DFT results

Crystal, System, Theory, Remark, Initial-state O 1s binding-energy shift (relative to its element's mean in the defect-free film) [eV], Initial-state O 1s binding-energy shift (relative to the same atom without the defect) [eV]
"a-InGaZnO4 (low density, 4.75 g/cc)", "O atom (bonded to 1 Ga and 2 Zn; to 1 In, 1 Ga and 2 Zn without the defect; 3.35 Å from the defect) at interstitial H (charge -1; as a hydroxyl; nearest metals Zn at 2.4 Å, In at 2.7 Å, In at 2.8 Å, Zn at 2.9 Å and In at 2.9 Å)", r2SCAN, "not checked against measurements; a learned potential made the glass; metals trap two of the electrons, and in HSE06 such forms are almost never as stable as charge +1; includes a lasting rearrangement of the glass; without the cell's charged background, about 0.2 eV higher per unit of positive charge; with the core hole its sign may differ", 0.36, 0.02